[rev-vdW-DF2] CN adsorbed on Ir(100): shortest C-Ir distance (adsorbate C, surface Ir) = 2.01 Å, shortest N-Ir distance (adsorbate N, surface Ir) = 2.09 Å, C–N bond distance in the adsorbate = 1.30 Å